Calculated properties

Crystal, Space group, System, Theory, Remark, Result
Hg2Zn3S5, Cm, "As substituting for S (site 2 of 5), 1 in 15", DFT (PBEsol), doubtful: it relaxed to a cell whose proportions differ from the given one's by over 8%, energy of substitution 2.34 eV
(100) Ga2AlNP2 surface, "Imm2, no. 44", 5.4 Å slab, PW91, -, E_vac − E_CBM 4.70 eV